First-principles data

With PBEsol, we obtain for CaMg2Au2 in I4/mmm an enthalpy of formation of -0.60 eV per atom.
Calculations on GeSi6C in P3m1 with HSE06 yield an enthalpy of formation of 0.28 eV per atom.